First-principles data

GGA-PBEsol run on Ti diffusion along the Al Σ5(001) twist GB (fcc) (remark: the same calculation in r2SCAN missed its lab check; may depend on the cell's width) finished: Em(Ti_Al–V_Al) along [310] = 1.13 eV